DFT results

At the r2SCAN on HSE06 geometries level, the (V_O + Cl_O) complex in baddeleyite (zirconia) (charge 0, spin 1/2, on the O site with 3 Zr at a mean 2.09 Å and the O site with 3 Zr at a mean 2.09 Å, about C1 symmetry, nucleus: Zr with 5 O at 2.11 to 2.34 Å and 1 Cl at 2.42 Å, with the most spin) (remark: hardly checked against measurements for such a metal; much of the isotropic part may be the PAW potential's error; the isotropic part is numerically unsure by about 3 MHz; the orbital term is left out, and may be large; the isotropic part lacks core polarization; in a test radical the isotropic part was over 25% off the all-electron value) shows a ⁹¹Zr Fermi contact term A_iso of 22.8 MHz.